We ran transition-state theory on HSE06-D3(BJ)//r2SCAN+rVV10 on the reaction [C4H9O3P]H* + MoOCl4 → [C4H9O3P]MoOCl3* + HCl at a full inhibitor layer of butylphosphonic acid (bound by BuPO3H2 + OH* → PC4H10O3* + H2O; 3.4 per nm²), less one molecule per cell, on amorphous SiO2 with 4.1×10¹⁴ OH/cm² (1.45 nm² cell, gas at 10 Pa) (remark: not checked against measurements; from a constrained structure, not a true saddle; one patch of a glass that a learned potential made; the products lie above the transition state; the slab has a lower form; with estimated vibrations) and found that its Arrhenius activation energy at 400 °C, relative to the adsorbed state is 1.48 eV, its decadic logarithm of the rate coefficient in s⁻¹ for reaction out of the adsorbed state at 400 °C is 2.2 and its log10 of the reactive sticking probability at 400 °C is -6.2.